| compound | case | method | remark | result |
|---|---|---|---|---|
| gas-phase reaction Si(CH3)3(NHSi(CH3)3) + Si(OH)(OSiH3)3 → Si(CH3)3(OSi(OSiH3)3) + Si(CH3)3(NH2) | second reactant: a molecular model of a lone silanol; surface modeled: silica | ωB97X-D3(BJ) | - | activation entropy at 298 K and 1 bar (from separated reactants, singlet path) -245.0 J/(mol K); zero-point contribution to the activation enthalpy (from separated reactants, singlet path) 13.6 kJ/mol |
| elementary step CH3C(CH2)NCCH3* + * → CH3C(CH)NCCH3* + H* on CoSi2(111) with Si termination | - | optB88-vdW//rev-vdW-DF2 | not checked against measurements | reaction energy (each species adsorbed separately) -0.10 eV |
| Zr at the bcc Mo Σ17 (530)[001] symmetric tilt grain boundary | one solute atom per 0.87 nm² | r2SCAN | this method missed its lab check | segregation energy from a substitutional site in bulk Mo (negative if bound) (most stable site) -0.72 eV |
| substitutional Cl at the Mo site 1.2 Å below the Si-terminated (10-11) surface of hexagonal MoSi2 | Cl relaxes off the site | rev-vdW-DF2 | metastable, as the impurity lies lower away from the site | height of Cl above the clean surface's top atoms 1.03 Å; displacement of Cl from the lattice site 2.39 Å; distance from Cl to the nearest Si 2.19 Å; Bader charge of Cl -0.70 e; largest displacement of a host atom 0.86 Å |
| (10-10) 180° domain wall in wurtzite CuI | the zigzag inversion boundary IDB*, at +3% biaxial strain across the polar axis | LDA on r2SCAN+rVV10 geometries | not checked against measurements | wall energy 51.5 mJ/m²; barrier for the whole wall to move one step 130.6 mJ/m² |
| the gas-phase oxidative addition Pt(CH3)2(CO)2 + HCl → PtH(CH3)2Cl(CO)2 | - | CCSD(T)//ωB97X-D3(BJ) | the same calculation in ωB97M-V missed its lab check on transition metals' reaction enthalpies; the path may end in a higher isomer of the product | reaction enthalpy at 298 K 13.5 kJ/mol |
| Pca2_1 Hf0.5Zr0.5O2 (001) slab in vacuum (6 cation layers) | polar axis c, Hf and Zr in alternate planes, with 1 × (F⁻ added on the positive face and O replaced by F on the negative face) per 26 Å² cell | r2SCAN+rVV10 | not checked against measurements | effective coordination number in cation layer 1 (counted from the polarization's positive face) 5.3; effective coordination number in cation layer 2 (counted from the polarization's positive face) 6.9; effective coordination number in cation layer 3 (counted from the polarization's positive face) 6.8; effective coordination number in cation layer 4 (counted from the polarization's positive face) 6.8; effective coordination number in cation layer 5 (counted from the polarization's positive face) 6.7; effective coordination number in cation layer 6 (counted from the polarization's positive face) 5.8 |
| wurtzite AlN with Be on 12.5% of the cation sites and Zr on 12.5% of the cation sites | stress-free, one quasi-random Al36Be6Zr6N48 cell, single domain | PBEsol | the same calculation in r2SCAN+rVV10 missed its lab check; linear only in small strains; functionals disagree widely | piezoelectric constant d33 14.4 pm/V; piezoelectric constant d33,f of a clamped film (along c) 9.16 pm/V |
| solid GeF4 | molecular crystal, space group I-43m, 1 formula unit per primitive cell | rev-vdW-DF2 | this method missed its lab check on differences between like compounds; melting and decomposition are ignored; this functional's sublimation energies depend on the pseudopotentials | log10 of the vapor pressure in Pa (-175 °C) -4.5; log10 of the vapor pressure in Pa (-125 °C) 1.5; log10 of the vapor pressure in Pa (-75 °C) 4.5; log10 of the vapor pressure in Pa (25 °C) 7.3; sublimation temperature at a vapor pressure of 1 Torr 156 K |
| hydroxyl-terminated β-Ga2O3(010), 5.8 terminal OH and 5.8 bridging OH per nm² | reaction O-H* + (O)2GaEt* → (O)3Ga* + C2H6 (later ligand exchange; following O-H* + GaEt3 → O-GaEt2* + C2H6 and then O-H* + O-GaEt2* → (O)2GaEt* + C2H6; the grafted Ga is bonded to two O and two OH of the surface), 1.37 nm² cell | RPBE//r2SCAN+rVV10 | r2SCAN+rVV10 missed its lab check on barriers | activation barrier 1.54 eV; reverse barrier (from the adsorbed products) 1.26 eV |
| InGaZnO4 in the amorphous state | O atom (bonded to 3 In and 1 Ga; 3.75 Å from the defect) at interstitial H (charge -1; as a hydroxyl; nearest metals Zn at 2.4 Å, Ga at 2.4 Å, Zn at 2.7 Å, In at 3.1 Å and In at 3.3 Å) | HSE06 on r2SCAN geometries | such values missed their lab check; a learned potential made the glass; metals trap two of the electrons, and in HSE06 such forms are almost never as stable as charge +1; includes a lasting rearrangement of the glass | quadrupole coupling C_Q of ¹⁷O 4.59 MHz |
| second TS of Cl⁻-induced Al–O bond scission in aqueous Al(OH)2(H2O)-OAl(OH)2(H2O) (a molecular model of Al2O3) | 3 further explicit waters, etchant at 1 mol/L, a path on which the metal first binds the new group; at this point: Al-O breaks | ωB97M-V/SMD//B3LYP-D4 | - | Al-O Wiberg bond order (bond to the leaving group) 0.14; intrinsic atomic orbital charge on the central Al 1.34 e; intrinsic atomic orbital charge on the leaving O -0.94 e |
| rutile TiO2 with 1 Al_Ti and 1 H_i per 8-f.u. cell | lowest arrangement found, (110) film at +2% biaxial strain, space group P1 | PBEsol | not checked against measurements | strain energy relative to the stress-free cell 30.1 meV per formula unit; mean in-plane stress (positive if tensile) 7.2 GPa |
| bare W(110) slab | reaction [S]* + HfCp(NMe2)3 → NMe2* + [S]Hf(C5H5)(NMe2)2* (HfCp(NMe2)3 = (cyclopentadienyl)tris(dimethylamido)hafnium) at a full inhibitor layer of benzenethiol (bound by PhSH → C6H5* + S* + ½ H2; 2.0 per nm²), 1.48 nm² cell, gas at 10 Pa | transition-state theory on r2SCAN+rVV10 | not checked against measurements; from a constrained structure, not a true saddle; with estimated vibrations | log10 of the prefactor of the reaction from the adsorbed state in s⁻¹ (250 °C) 8.2; log10 of the rate constant of the reaction from the adsorbed state in s⁻¹ (250 °C) -10.3 |
| amorphous In-Ga-Zn oxide (In:Ga:Zn = 3:2:1) | Zn atom (bonded to 4 O at 1.94 to 2.14 Å), defect-free, quenched sample 1 | r2SCAN | such values missed their lab check; a learned potential made the glass | quadrupole coupling C_Q of ⁶⁷Zn 30.6 MHz; field-gradient asymmetry η 0.21 |
| non-crystalline SiO2 with 4.1 surface OH groups per square nanometer | reaction O-H* + HfCp2Me2 → O-Hf(C5H5)2Me* + CH4 (HfCp2Me2 = bis(cyclopentadienyl)dimethylhafnium), 1.45 nm² cell, gas at 10 Pa | transition-state theory on optB88-vdW//r2SCAN+rVV10 | r2SCAN+rVV10 missed its lab check on sticking probabilities; a lower path may exist; one patch of a glass that a learned potential made; the slab has a lower form | Arrhenius activation energy of the reaction from the adsorbed state (250 °C) 0.30 eV; log10 of the rate constant of the reaction from the adsorbed state in s⁻¹ (250 °C) 9.5; log10 of the reverse rate constant in s⁻¹ (250 °C) -7.1; log10 of the reaction probability per collision (250 °C) 0.0 |